Computed values

Within r²SCAN, PtY$_3$Si$_3$ (space group C2/m) is found to have a minimum Pt–Si interatomic distance of 2.47 Å, a nearest-neighbour Si–Si distance of 2.48 Å and a minimum Y–Si interatomic distance of 2.95 Å.
Na2ZnHf2Se6 (space group C2/m) was studied in r2SCAN+rVV10, where its minimum Zn–Se interatomic distance equals 2.62 Å, its minimum Hf–Se interatomic distance equals 2.66 Å and its minimum Na–Se interatomic distance equals 2.94 Å.
Within r²SCAN, CuPdScY (space group Amm2) is found to have a minimum Pd–Cu interatomic distance of 2.72 Å, a minimum Sc–Cu interatomic distance of 2.80 Å and a minimum Y–Pd interatomic distance of 2.82 Å.
Within r²SCAN, NbWPt14 (space group P4/mmm) is found to have a nearest-neighbour Pt–Pt distance of 2.74 Å, a minimum W–Pt interatomic distance of 2.74 Å and a minimum Nb–Pt interatomic distance of 2.75 Å.
Within r²SCAN, Ca$_3$Sr$_5$Ba$_4$ (space group P-1) is found to have a nearest-neighbour Ca–Ca distance of 4.20 Å, a minimum Ba–Ca interatomic distance of 4.22 Å, a minimum Ba–Sr interatomic distance of 4.23 Å, a minimum Sr–Ca interatomic distance of 4.23 Å and a nearest-neighbour Sr–Sr distance of 4.25 Å.
Within r²SCAN, CuNi$_3$ (space group P4/mmm) is found to have a nearest-neighbour Ni–Ni distance of 2.44 Å and a nearest-neighbour Cu–Cu distance of 2.47 Å.
Within r²SCAN, Ga$_4$ZnCu$_3$Sr$_2$ (space group P-4m2) is found to have a minimum Cu–Ga interatomic distance of 2.51 Å, a minimum Zn–Ga interatomic distance of 2.53 Å and a minimum Sr–Ga interatomic distance of 3.28 Å.
Within r²SCAN, Eu3GdAl8 (space group R3m) is found to have a nearest-neighbour Al–Al distance of 2.80 Å, a minimum Eu–Al interatomic distance of 3.28 Å and a minimum Gd–Al interatomic distance of 3.28 Å.
Ga$_2$Zn$_3$Ag$_3$ (space group C2/m) was studied in r²SCAN, where its minimum Zn–Ga interatomic distance equals 2.58 Å, its minimum Ag–Ga interatomic distance equals 2.66 Å and its minimum Ag–Zn interatomic distance equals 2.68 Å.
NiIr3 (space group Pmmm) was studied in r²SCAN, where its nearest-neighbour Ir–Ir distance equals 2.59 Å and its minimum Ni–Ir interatomic distance equals 2.64 Å.
Within r²SCAN, La2TeO6 (space group P321) is found to have a minimum Te–O interatomic distance of 1.93 Å and a minimum La–O interatomic distance of 2.35 Å.
ZrPb$_3$Li$_2$Se$_6$ (space group C2/m) was studied in r2SCAN+rVV10, where its minimum Zr–Se interatomic distance equals 2.70 Å, its minimum Li–Se interatomic distance equals 2.80 Å and its minimum Pb–Se interatomic distance equals 2.97 Å.
MnAg$_4$Se$_4$ (space group I-42m) was studied in r²SCAN, where its minimum Mn–Se interatomic distance equals 2.38 Å and its minimum Ag–Se interatomic distance equals 2.55 Å.
Y$_2$N (space group P-3m1) was studied in r2SCAN+rVV10, where its minimum Y–N interatomic distance equals 2.42 Å.
Within r²SCAN, Mn$_2$Cr$_3$V$_3$ (space group Pmmm) is found to have a nearest-neighbour Cr–Cr distance of 2.56 Å, a minimum V–Cr interatomic distance of 2.56 Å and a minimum V–Mn interatomic distance of 2.56 Å.
Within r²SCAN, SnIn$_2$Sc (space group P4/mmm) is found to have a nearest-neighbour In–In distance of 3.11 Å and a minimum Sc–Sn interatomic distance of 3.11 Å.
La6C2NSe3 (space group C2/m) was studied in r²SCAN, where its minimum La–N interatomic distance equals 2.71 Å, its minimum La–C interatomic distance equals 2.73 Å and its minimum La–Se interatomic distance equals 3.08 Å.
Y2Pt4CuSi3 (space group P-4m2) was studied in r²SCAN, where its minimum Pt–Si interatomic distance equals 2.32 Å, its minimum Pt–Cu interatomic distance equals 2.46 Å and its minimum Y–Pt interatomic distance equals 3.14 Å.
AmMnSbO$_6$ (space group P-31c) was studied in r2SCAN+U, where its minimum Mn–O interatomic distance equals 1.92 Å, its minimum Sb–O interatomic distance equals 1.98 Å and its minimum Am–O interatomic distance equals 2.38 Å.
Within r2SCAN+rVV10, CsMnCmSe$_3$ (space group Cmcm) is found to have a minimum Mn–Se interatomic distance of 2.49 Å, a Cm–Se nearest-neighbor distance of 2.92 Å and a minimum Cs–Se interatomic distance of 3.62 Å.
AlNa$_2$KH$_6$ (space group R3) was studied in r²SCAN, where its minimum Al–H interatomic distance equals 1.76 Å, its minimum Na–H interatomic distance equals 2.17 Å and its minimum K–H interatomic distance equals 2.46 Å.
Within r²SCAN, Zn$_8$AuPt$_2$ (space group Immm) is found to have a minimum Pt–Zn interatomic distance of 2.59 Å and a minimum Au–Zn interatomic distance of 2.67 Å.
Within r²SCAN, ordered BaMg$_2$In$_{0.5}$Ga$_{1.5}$ (space group P-4m2) is found to have a minimum Mg–Ga interatomic distance of 2.77 Å, a minimum Mg–In interatomic distance of 2.89 Å and a minimum Ba–Mg interatomic distance of 3.64 Å.
MgO6H12I8 (space group P-1) was studied in r2SCAN+rVV10, where its minimum O–H interatomic distance equals 0.97 Å, its minimum Mg–O interatomic distance equals 2.04 Å and its minimum H–I interatomic distance equals 2.55 Å.
V4CrRu (space group Cmmm) was studied in r²SCAN, where its minimum V–Cr interatomic distance equals 2.54 Å and its minimum V–Ru interatomic distance equals 2.54 Å.
Within r2SCAN+U, Na2CaFeO4 (space group I-4) is found to have a minimum Fe–O interatomic distance of 1.80 Å, a minimum Ca–O interatomic distance of 2.26 Å and a minimum Na–O interatomic distance of 2.28 Å.
ZnAgKS$_2$ (space group Cmme) was studied in r2SCAN+rVV10, where its minimum Ag–S interatomic distance equals 2.37 Å, its minimum Zn–S interatomic distance equals 2.37 Å and its minimum K–S interatomic distance equals 3.29 Å.
Within r²SCAN, In$_6$Ni$_6$Mg (space group Immm) is found to have a nearest-neighbour Ni–Ni distance of 2.62 Å, a minimum Ni–In interatomic distance of 2.65 Å and a minimum Mg–In interatomic distance of 2.80 Å.
Within r²SCAN, La5Cu2Al (space group I4/mcm) is found to have a nearest-neighbour Cu–Cu distance of 2.86 Å, a minimum La–Cu interatomic distance of 3.05 Å and a minimum La–Al interatomic distance of 3.32 Å.
Ir$_{15}$Fe$_4$Mn (space group P4/mmm) was studied in r²SCAN, where its minimum Fe–Ir interatomic distance equals 2.69 Å, its nearest-neighbour Ir–Ir distance equals 2.69 Å and its minimum Mn–Ir interatomic distance equals 2.69 Å.
Within r2SCAN+rVV10, Cs$_3$AtCl$_2$ (space group P-3m1) is found to have a minimum Cs–Cl interatomic distance of 3.49 Å and a minimum Cs–At interatomic distance of 3.86 Å.
Within r²SCAN, Tm2Au (space group Pnma) is found to have a minimum Tm–Au interatomic distance of 2.83 Å.